AgCuSb (space group P4/nmm, no. 129) was studied in PET-OMat-S (machine-learned potential) (remark: without LO-TO splitting), where its highest Γ-point phonon frequency equals 163 cm-1.

Pb₇S₃Se₄ (space group C2/m, no. 12) was studied in PET-OMAD-S (machine-learned potential) (remark: without LO-TO splitting), where its highest Γ-point phonon frequency equals 195 cm-1.

Mn2FeCo (space group R3m) was studied in DFT-r2SCAN (remark: doubtful; without LO-TO splitting), where its highest Γ-point phonon frequency equals 275 cm-1.

Within DFT-PBEsol, SrAuZn3 (space group I4mm) (remark: without LO-TO splitting) is found to have a highest Γ-point phonon frequency of 175 cm-1.

Within SevenNet-0+D3(BJ) (machine-learned potential), K₅H₃F₂ (space group C2/m, no. 12) (remark: without LO-TO splitting) is found to have a highest Γ-point phonon frequency of 662 cm-1.

Within rVV10, NiSeS (space group R-3m, no. 166) (remark: without LO-TO splitting) is found to have a highest Γ-point phonon frequency of 277 cm-1.

CoCu₃In₆ (space group P3m1, no. 156) was studied in MACE-MPA-0 (machine-learned potential) (remark: without LO-TO splitting), where its highest Γ-point phonon frequency equals 186 cm-1.

CaMnF₆ (space group Fm-3m, no. 225) was studied in PET-OMat-S (machine-learned potential) (remark: without LO-TO splitting), where its highest Γ-point phonon frequency equals 608 cm-1.